Calculated properties

an individual Co adatom at the Cu(111) B-step with triangular microfacets was studied in transition-state theory on r2SCAN+rVV10 (remark: this method missed its lab check on barriers), where its rate per path of descending the step by a hop (25 °C) equals 97 s⁻¹, its rate per path of descending the step by a hop (100 °C) equals 12000 s⁻¹, its rate per path of descending the step by a hop (250 °C) equals 2.8e+06 s⁻¹ and its rate per path of descending the step by a hop (400 °C) equals 6e+07 s⁻¹.

Within transition-state theory on PBEsol, a single Rh adatom at an A-type step on Rh(111) with 50% Ni in the edge row, at every other site (remark: the same calculation in r2SCAN+rVV10 missed its lab check on barriers; the added element's arrangement is assumed) is found to have a rate per path of descending the step by a hop (25 °C) of 1.4 s⁻¹, a rate per path of descending the step by a hop (100 °C) of 380 s⁻¹, a rate per path of descending the step by a hop (250 °C) of 230000 s⁻¹ and a rate per path of descending the step by a hop (400 °C) of 7.9e+06 s⁻¹.

a single Ir adatom at an A-type step on Ir(111) with 50% In in the edge row, at every other site was studied in transition-state theory on PBEsol with r2SCAN+rVV10's prefactor (remark: the same calculation in r2SCAN+rVV10 missed its lab check on barriers; the adatom is metastable, as it's lower once it enters or rearranges the surface; the added element's arrangement is assumed), where its rate per path of descending the step by a hop (25 °C) equals 4.8e-08 s⁻¹, its rate per path of descending the step by a hop (100 °C) equals 0.00041 s⁻¹, its rate per path of descending the step by a hop (250 °C) equals 13 s⁻¹ and its rate per path of descending the step by a hop (400 °C) equals 3900 s⁻¹.